DFT (PBEsol) predicts that Ni at the Mn position (next to 2 Ir and 10 Mn) in IrMn₅ (space group P6̄2m, No. 189) (1 out of 30) has a substitution energy of 0.15 eV. DFT (PBEsol) gives Se substituting for S (site 2 of 7) in TiSn3S7Te (space group P3m1) (1 in 21) (remark: doubtful: it includes the strain energy of another functional's geometry) a substitution energy of 0.22 eV. BEEF-vdW predicts that Zn at the Cu position (next to 3 Ag and 9 Cu) in Ag₃Cu₂ (space group R3̄m, No. 166) (1 out of 16) (remark: doubtful: it includes the strain energy of another functional's geometry) has a substitution energy of -0.32 eV. r2SCAN meta-GGA gives Se at the S position (next to 3 Co and 1 S) in Co₃CuS₈ (space group R3̄, No. 148) (1 out of 16) a substitution energy of 0.21 eV. HSE06 hybrid DFT gives Sb at the Se position (8-fold site) in Se₂Zr (space group P4/nmm, No. 129) (1 out of 16) (remark: doubtful: it includes the strain energy of another functional's geometry) a substitution energy of 2.34 eV. SevenNet-l3i5 (machine-learned potential) gives Sn at the Ti position (site 3 of 3) in CCr₂N₄Ti₃ (space group R3m, No. 160) (1 out of 12) a substitution energy of 5.26 eV. BEEF-vdW gives Sc substituting for Nb (site 2 of 3) in Nb5Ir4Zn (space group P4/mmm) (1 in 20) (remark: doubtful: it includes the strain energy of another functional's geometry) a substitution energy of -0.07 eV. MACE-MPA-0 (machine-learned potential) gives Cd substituting for Au (site 3 of 4) in Pd3Au8 (space group C2/m) (1 in 24) a substitution energy of -0.70 eV.